Calculated properties

crystal	space group	case	method	remark	result
Sr3Mg2Ag2Sb4	P-3m1	on the lattice of Sr3Mg2Ag2As4	DFT (r2SCAN)	-	G_VRH 41.39 GPa; modulus of elasticity (Hill average) 107.3 GPa; C11 167.7 GPa; C12 87.14 GPa; C13 54.19 GPa; C33 102.1 GPa
cubic CuAlF4	P-43m	6 GPa	DFT (LDA)	doubtful	hole effective mass (harmonic mean over directions) 6.673 m₀
monoclinic Sn3Hg3S2Te4	Pm	-	DFT-PBEsol	-	DOS within ~0.4 eV of EF 0.298 states/eV per atom
monoclinic Sn2TiSe3Te3	Cm	-	DFT (LDA)	-	DOS within ~0.2 eV of EF 0.369 states/eV per atom